Simulation summary

## α-quartz SiO2(10-10) hydroxylated with 7.6 vicinal silanols per square nanometre, reaction O-H* + AlMe3 → O-AlMe2* + CH4 (first ligand exchange), periodic surface cell, 1.31 nm²
HSE06-D3(BJ)//r²SCAN+rVV10 results
remark: not checked against measurements
adsorption energy before reaction, E(adsorbed) − E(separated): -1.15 eV
E_rxn (separated products vs. separated reactants): -2.73 eV
energy of the adsorbed products relative to the separated reactants, before desorption: -2.89 eV
desorption energy E_des (gaseous product): 0.16 eV

## (2×1)-reconstructed Si(001) slab with the remaining surface sites capped by H atoms, reaction Sb(CH3)3(g) → Sb(CH3)2* + CH3* (dissociative adsorption) at the two atoms of one dimer (bare Si and bare Si), slab area 2.36 nm² per cell
RPBE//r²SCAN+rVV10 results
remark: not checked against measurements
E(pre-reaction complex) − E(surface) − E(gas-phase reactant): -0.49 eV
relative energy of the product (non-interacting reactants taken as zero): -2.04 eV